Crystal  Symmetry  System  Theory  Remark  Result
clean Si(001)-(2×1) terraces separated by rebonded SB steps  -  reaction SiHCl(g) → SiHCl* (addition to dangling bonds; the Si atom bridges the two sites) at two neighbouring rebonded atoms at a step's foot (bare Si and bare Si), slab model with a 4.73 nm² lateral cell  r2SCAN+rVV10  not checked against measurements; a structure isn't fully relaxed; the steps were kept buckled, though a level form with spins is lower in some methods  energy change on going from the separated reactants to the product -3.65 eV
Re(0001) with 1.0 F per nm² on its terrace  -  etch step *ReF + *F → ReF2(g) (the Re is an adatom, and takes F from the terrace), 1.05 nm² cell  r2SCAN+rVV10  not checked against measurements; the open-shell product is less sure  ΔE to the separated products 5.66 eV; energy change on desorption of the gaseous product 5.68 eV
adsorbed SiH3CH3 on the Si termination of C49-TiSi2(021) (indexed with a < c < b)  -  -  rev-vdW-DF2  this method missed its lab check on binding energies  harmonic-oscillator adsorption free energy at 10 Pa, 200 °C 0.79 eV; harmonic-oscillator adsorption free energy at 10 Pa, 300 °C 1.01 eV; harmonic-oscillator adsorption free energy at 10 Pa, 400 °C 1.23 eV
gas-phase reaction SiF3CH3 → CH3 + SiF3  -  -  a collision-limit estimate on ωB97M-V//PBE0-D3(BJ) with Lindemann falloff  not checked against measurements  common logarithm of an upper bound to k in s⁻¹ at 300 °C, N2 bath gas at 100 Pa -21.2
loss of O⁻ from Si(O)HBr on gas-phase electron attachment to leave neutral SiHBr  -  -  CCSD(T)//ωB97X-D3(BJ)  not checked against measurements  thermodynamic threshold (T = 0 K) 4.59 eV
Hf(OiPr)4 adsorbed on bare Mo(110)  -  adsorbed as the whole molecule, 0.65 per square nanometre  rev-vdW-DF2  the same calculation in r2SCAN+rVV10 missed its lab check; counts from the monomer, though the vapour can be largely dimers  Ead (negative values indicate attraction to the surface) -3.18 eV
4H-SiC  P6_3mc, #186  N_C defect, global-minimum configuration found for each charge state  HSE06  not checked against measurements  relaxation volume (charge state +1, electron reservoir at the VBM) -2.8 Å³; Ω_rel for q = +1 with EF at the conduction-band minimum -2.4 Å³; strain derivative of the defect formation energy, dE_f/dε, for biaxial tension in the (001) plane, q = +1, EF at the VBM 34 meV/%; strain derivative of the defect formation energy under uniaxial tension along [100], charge state +1, Fermi level at the VBM 13 meV/%
monoclinic HfO2  P21/c  Mo on Hf's site, charge +1, spin 1/2, about C1 symmetry, nucleus: O with 1 Mo at 2.05 Å and 3 Hf at 2.18 to 2.29 Å, 2.05 Å from the atom with the most spin  r2SCAN on HSE06 geometries  -  ¹⁷O quadrupolar coupling constant CQ -2.66 MHz; Voronoi spin population of the atom 0.017 electrons
interstitial H in amorphous In-Ga-Zn oxide (In:Ga:Zn = 2:1:1)  -  charge -1, with H bonded to Zn at 1.63 Å, In at 1.83 Å, and 2.46 Å from the nearest O  r2SCAN  a learned potential made the glass; this method's wavenumbers just missed their lab check  highest hydrogen mode frequency, harmonic 1809 cm-1; q_Bader(H) -0.42 e
intralayer interstitial Pt in free-standing monolayer PtS2 (1T phase)  -  -  dielectric-dependent range-separated hybrid r2SCAN  the same atoms are lower as another defect; such values missed their lab check  E(+1/0) - E_VBM 0.96 eV; E_CBM - E(+1/0) 2.20 eV; vacuum-referenced (+1/0) charge transition level -6.31 eV; E(0/−1) - E_VBM 2.29 eV; E_CBM - E(0/−1) 0.87 eV; vacuum-referenced (0/-1) charge transition level -4.97 eV
aqueous [Ti(HPO4)(OH)3(H2O)2]⁻  -  distorted octahedral, singlet, ligand bound by 1 phosphoryl O, protonated at phosphoryl O; ligand, in any protonation state: phosphate  ωB97M-V/SMD//B3LYP-D4 with no outer waters  -  IAO charge on Ti 1.48 e; IAO charge on the HPO4 ligand -1.41 e; average intrinsic atomic orbital (IAO) charge per OH ligand -0.40 e; average net charge per water ligand from IAO population analysis 0.07 e; IAO charge on the most positive H 0.427 e
alpha-Al2O3 (0001) bearing 15.3 bridging OH per nm², with 0.7 OH per nm² replaced by F  -  reaction OH(surface) + HF(g) → F(surface) + H2O(g), periodic surface cell, 1.37 nm² in area  RPBE//r2SCAN+rVV10  not checked against measurements  average ΔE of reaction over the coverage range from zero to the present coverage -0.82 eV